Crystal	Space group	Method	Result
tetragonal In2LaPd4	I4/mmm	vdW-DF2	electronic density of states near the Fermi level (within about 0.2 eV) 0.491 states/eV per atom
hexagonal C2GaNb3	P63/mmc	r²SCAN	ρab (phonon-limited, 300 K) 56.70 uOhm cm; c-axis ρe-ph at 300 K 96.52 uOhm cm; electron-phonon interaction constant lambda 0.514; mean free path of electrons at 300 K 5.216 nm